Q: What does DFT (LDA) give for MgSiO3 ilmenite (remark: doubtful)?
A: The hole mass (harmonic mean over directions) is 2.206 m_e.

Task: estimate the DFT-PBE result for monoclinic ordered Ge0.25Si0.75 (space group P2/m) (under uniaxial strain of -0.5% in the [100] direction) (remark: doubtful: the gap is so narrow that the bands may be inverted).
Answer: hole mass (harmonic mean over directions) 0.205 m_e

Task: estimate the PBE+U result for orthorhombic KScTi2O6 (space group Amm2).
Answer: hole mass (harmonic mean over directions) 1.614 m_e

Q: What does DFT-PBE give for orthorhombic In4PbI6 (space group Pbam)?
A: The hole mass (harmonic mean over directions) is 0.561 m_e.